Computed values

| Compound | Space group | System | Method | Result |
|---|---|---|---|---|
| CrCoF6 | R-3 | - | DFT (PBEsol) | reflectance (589 nm) 8.898 %; 589 nm refractive index 1.317; Im(ñ) at 589 nm 0.643; 193 nm refractive index 1.542; Im(ñ) at 193 nm 0.501 |
| Hf4N2AsS | P-6m2 | on the lattice of Hf4C2AsS | MS-PBEl | reflectance (589 nm) 56.14 %; 589 nm refractive index 3.265; Im(ñ) at 589 nm 3.404; 193 nm refractive index 2.119; Im(ñ) at 193 nm 1.600 |
| PbGaPt2Mg4 | P-6m2 | - | DFT (PBEsol) | reflectance (589 nm) 58.38 %; 589 nm refractive index 3.010; Im(ñ) at 589 nm 3.585; Im(ñ) at 193 nm 2.014 |
| Zr2WSi2 | P4/mbm | +2.4% biaxial strain in the (001) plane | TM | reflectance (589 nm) 49.94 %; Im(ñ) at 589 nm 2.755; 193 nm refractive index 2.119; Im(ñ) at 193 nm 2.607 |